DFT results

Formula  Space group  System  Functional  Result  measured
HgF  #139  based on the r²SCAN-rVV10 crystal structure  RPA  cohesive energy per atom 1.82 eV/atom  -
rock-salt MgS  -  -  r2SCAN+rVV10  highest zone-centre mode frequency (LO/TO splitting included) 411 1/cm; νLO(Γ) 411 1/cm  zone-centre LO phonon = 430 cm⁻¹ (NaCl type)